r²SCAN+rVV10 run on free-standing (01-11) film of 6 cation layers cut from hexagonal (P-3m1) La2O3, 1 units of 2 N in place of 3 O on every face per 55 Å² cell, 2×1, Miller indices referred to a 3.9 × 3.9 × 6.1 Å cell (remark: not checked against measurements) finished: mean cation Bader charge QB in cation layer 1 from the surface, averaged over the upper and lower faces = 1.94 e, mean cation Bader charge QB in cation layer 2 from the surface, averaged over the upper and lower faces = 2.04 e, mean cation Bader charge QB in cation layer 3 from the surface, averaged over the upper and lower faces = 2.07 e